Calculated properties

With r²SCAN, we obtain for Lu3O4F in C2/m a ΔE vs. competing phases of 60 meV atom⁻¹.